Calculated properties

[HSE] ordered GaP₀.₂As₀.₄Sb₀.₄ (010) surface (Cm, No. 8), 8.2 Å film: calculated smallest direct gap = 1.516 eV
[HSE] CdSn4Se5 (I4/m), (100) surface, 9.3 Å film: surface energy = 0.21 J/m2